Simulation summary

triclinic Al6Co6VNb4TaLi6 [P1] by r2SCAN+rVV10 -> mixing enthalpy with respect to Cc Li3TaNb2Co3Al3 and Cc Li3Nb2VCo3Al3 1.058 meV atom⁻¹